DFT results

Ti2InN MAX phase; PBEsol with the coupling to phonons, with spin-orbit coupling; electronic specific heat coefficient γ including spin-orbit coupling 7.21 mJ/(mol K²)
hexagonal Zr6ReBi2 (space group P-62m, hexagonal); PBEsol with the coupling to phonons, with spin-orbit coupling; electronic specific heat coefficient γ including spin-orbit coupling 36.56 mJ/(mol K²)